DFT results

IrGaAl4(010) slab (I41/amd), d_slab = 10.5 Å
functional: rev-vdW-DF2
remark: doubtful: it includes the strain energy of another functional's geometry
surface energy γ: 1.4 J/m2

InSn5 (Cmmm), (010) surface, 14.4 Å film
functional: BEEF-vdW
remark: doubtful
surface energy γ: 0.4 J/m2

Cr2Al (P-3m1), (10-10) surface, 14.1 Å film
functional: r²SCAN
surface energy γ: 3.5 J/m2

Ti4CoSn(101) slab (P4/mcc), d_slab = 8.0 Å
functional: HSE
remark: doubtful: it includes the strain energy of another functional's geometry
surface energy γ: 1.5 J/m2

Ba2SrSb2(10-11) slab (P-3m1), d_slab = 12.3 Å
functional: r2SCAN+rVV10
remark: doubtful: it includes the strain energy of another functional's geometry
surface energy γ: 0.5 J/m2

BeCdSn2As4(100) slab (I-4), d_slab = 5.8 Å
functional: r2SCAN+rVV10
remark: doubtful: it includes the strain energy of another functional's geometry
surface energy γ: 0.9 J/m2

AuCoS2(11-20) slab (P63/mmc), d_slab = 6.6 Å
functional: r²SCAN
surface energy γ: 0.9 J/m2

NbCu2(100) slab (I4/mmm), d_slab = 4.1 Å
functional: DFT-LDA
remark: doubtful: it includes the strain energy of another functional's geometry
surface energy γ: 2.4 J/m2

InGa2AlP4 (P3m1), (11-20) surface, 9.8 Å film
functional: GGA-PBEsol
surface energy γ: 0.7 J/m2

Sn3Sb2As(100) slab (I4/mmm), d_slab = 8.5 Å
functional: HSE
remark: doubtful: it includes the strain energy of another functional's geometry
surface energy γ: 0.3 J/m2

Au(10-11) slab, d_slab = 12.1 Å
functional: rev-vdW-DF2
remark: doubtful: it includes the strain energy of another functional's geometry
surface energy γ: 1.0 J/m2
observed: Au (Fm-3m): mean surface energy = 1.39 J/m² (at the melting point)

ordered PbSe0.5Te0.5(100) slab (Pmn21), d_slab = 11.4 Å
functional: TM
remark: doubtful: it includes the strain energy of another functional's geometry
surface energy γ: 0.4 J/m2

WRhPt(110) slab (Imm2), d_slab = 8.9 Å
functional: BLYP
remark: doubtful: it includes the strain energy of another functional's geometry
surface energy γ: 1.7 J/m2

MoAs2(110) slab (C2/m), d_slab = 9.1 Å
functional: GGA-PBEsol
surface energy γ: 1.3 J/m2

MgPtIn(100) slab (I4mm), d_slab = 12.1 Å
functional: HSE
remark: doubtful: it includes the strain energy of another functional's geometry
surface energy γ: 1.2 J/m2

Sc2BiSe(11-20) slab (R3m), d_slab = 3.9 Å
functional: PET-OMAD-S (machine-learned potential)
surface energy γ: 0.8 J/m2

Hf2Mo3Ge4(100) slab (P21/c), d_slab = 12.8 Å
functional: PET-OMAD-S (machine-learned potential)
surface energy γ: 1.8 J/m2

BaSrPtSi(11-20) slab (R3m), d_slab = 10.7 Å
functional: PET-MAD-S 1.6 (machine-learned potential)
surface energy γ: 0.6 J/m2

La2Pd6B(0001) slab (P-3m1), d_slab = 10.6 Å
functional: HSE12s
remark: doubtful: it includes the strain energy of another functional's geometry
surface energy γ: 0.8 J/m2

TlCdAsBr6(11-20) slab (P312), d_slab = 6.9 Å
functional: SevenNet-l3i5 (machine-learned potential)
surface energy γ: 0.0 J/m2

PbHfO3(11-20) slab (R-3), d_slab = 11.3 Å
functional: r²SCAN
surface energy γ: 0.8 J/m2

Ag4Zn5Al(101) slab (P4/mmm), d_slab = 11.0 Å
functional: HSE
remark: doubtful: it includes the strain energy of another functional's geometry
surface energy γ: 0.8 J/m2

SrGeOSe2(100) slab (P212121), d_slab = 4.6 Å
functional: BEEF-vdW
remark: doubtful: it includes the strain energy of another functional's geometry
surface energy γ: 0.4 J/m2

Y3MnAl3Ge2(10-10) slab (P-62m), d_slab = 6.0 Å
functional: MS0
remark: not the ground state; doubtful: it includes the strain energy of another functional's geometry
surface energy γ: 1.3 J/m2

Ti2WCu4Al (P21/m), (010) surface, 5.0 Å film
functional: HSE
remark: doubtful: it includes the strain energy of another functional's geometry
surface energy γ: 1.9 J/m2

TaPd(110) slab (P4/mmm), d_slab = 5.9 Å
functional: DFT-LDA
remark: doubtful: it includes the strain energy of another functional's geometry
surface energy γ: 2.7 J/m2

Au2SnSb(11-20) slab (R-3m), d_slab = 6.1 Å
functional: GGA-PBEsol
surface energy γ: 0.7 J/m2

Mg2Sc2Zr (I4/mmm), (101) surface, 9.5 Å film
functional: PET-OMAD-S (machine-learned potential)
surface energy γ: 1.3 J/m2

Y2Ni2Ga(010) slab (Immm), d_slab = 10.6 Å
functional: GGA-PBEsol
surface energy γ: 1.5 J/m2

RbLiGeF6(11-20) slab (P312), d_slab = 5.2 Å
functional: DFT-LDA
surface energy γ: 0.4 J/m2

Sr3Au2Sn2 (C2/m), (001) surface, 15.1 Å film
functional: optPBE-vdW
remark: doubtful: it includes the strain energy of another functional's geometry
surface energy γ: 0.7 J/m2

W2RuPt(100) slab (I4/mmm), d_slab = 5.8 Å
functional: BEEF-vdW
remark: doubtful: it includes the strain energy of another functional's geometry
surface energy γ: 3.3 J/m2